Simulation summary

Q: What does r2SCAN on HSE06 geometries give for Al on Hf's site next to interstitial H in HfO2 in Pca21 (charge +1, spin 1/2, about C1 symmetry, nucleus: Hf with 7 O at 2.05 to 2.26 Å, 2.13 Å from the atom with the most spin) (remark: a lower, rearranged state exists; the electron may be partly the host's own; the isotropic part lacks core polarization)?
A: The isotropic hyperfine coupling constant of ¹⁷⁷Hf is -13.2 MHz and the ¹⁷⁷Hf anisotropic hyperfine parameter b (A∥ = a + 2b) is -0.30 MHz.